First-principles data

| crystal | space group | system | method | remark | result |
|---|---|---|---|---|---|
| gaseous P(NH2)(NHtBu)2 | - | name: aminobis(tert-butylamino)phosphine | binary-encounter-Bethe (BEB) theory on Hartree-Fock orbitals with an ωB97M-V threshold | not checked against measurements | electron impact energy at maximum σ_ion 76 eV |
| Mg3CdTe4 | P-43m, #215 | As substituting for Cd, an ordered alloy | HSE | - | nearest-neighbor As-Te distance (charge state +1) 2.76 Å; As displacement from the ideal lattice site, charge state +1 0.01 Å; nearest-neighbor As-Te distance (charge state 0) 2.78 Å; As displacement from the ideal lattice site, charge state 0 0.65 Å; nearest-neighbor As-Te distance (charge state -1) 2.80 Å; As displacement from the ideal lattice site, charge state -1 1.15 Å |
| third intermediate in the aqueous cleavage of the Si-N bond of Si(NH2)F2-N(SiH3)2 (a cluster model of silicon nitride) by OH⁻ with N(CH3)4⁺ | - | 3 further explicit waters, etchant at 1 mol/L, its parts already together, associative path; at this point: adduct | B3LYP-D4/C-PCM | - | length of the Si–N bond to the leaving group 2.050 Å |
| parallel bilayer of boron phosphide in Ab Bc stacking | - | sites lettered from the bottom, anions in capitals | r2SCAN+rVV10 | - | interlayer separation measured between the facing planes of atoms 3.740 Å; wavenumber of the rigid-layer shear mode 28.6 cm⁻¹; interlayer breathing frequency ω_LB in the rigid-layer model 65.9 cm⁻¹ |
| As2Se3 (amorphous) | - | reaction Se-Se + H2O → Se-OH + H-Se of one molecule with one Se-Se bond, at one 2.36 Å bond picked for a low product, with the attacked Se bonded to 1 Se and 1 As, and the leaving Se to 1 Se and 1 As at an angle of 108° to the bond | r2SCAN+rVV10 | a learned potential made the glass; other bonds change too; the highest of 2 saddles; a higher saddle may lie on the way | ZPE of the transition state minus that of the free gas and the empty glass -0.06 eV |
| V2N | P-31m | O trapped at a vacancy of N, the lowest of the inequivalent N sites, O next to 6 V, including the vacancy's formation, O taken from H2O with release of H2, removed N referred to the pure element | r²SCAN | not checked against measurements | heat of solution without zero-point correction 1.66 eV; zero-point-corrected energy of solution ΔE_sol 1.45 eV |
| amorphous oxide of Ga and Zn in the atomic ratio 2:1 | - | O atom (bonded to 3 Ga; 2.71 Å from the defect) at an O vacancy (charge 0; the missing O was bonded to 2 Ga and 1 Zn; nearest metals Ga at 1.4 Å, Ga at 1.7 Å, Zn at 2.3 Å, Ga at 3.1 Å and Ga at 3.1 Å) | r²SCAN | such values missed their lab check; a learned potential made the glass | ¹⁷O quadrupole coupling constant (C_Q) 4.66 MHz; quadrupolar asymmetry parameter η_Q 0.35 |
| Hf0.5Zr0.5O2/SiO2 on Si(001) | - | O atom (bonded to 1 Hf at 1.93 Å and 1 Zr at 1.99 Å with an angle of 102°; 2.4 Å from the defect's centre; 0.2 Å into the amorphous SiO2 from the SiO2/Hf0.5Zr0.5O2 interface nearest the channel's lower face) at interstitial H (charge -1; 2.2 Å into the amorphous SiO2 from the SiO2/Hf0.5Zr0.5O2 interface nearest the channel's lower face) in a stack | HSE06 ΔSCF | atoms' shifts narrowly missed their lab check; one small model of the interface | O 1s core-level shift (CLS) referenced to the same atom in the defect-free cell -2.18 eV |